Simulation summary

## Sc5GeTe5 in C2/m
r²SCAN+rVV10 results
net magnetic moment: 0.0 μB per atom

## Th(111) on a BaMg$_{2}$Sb$_{2}$(0001) substrate
r²SCAN+rVV10 results
shortest distance across: 3.14 Å
interface dipole: 0.395 eV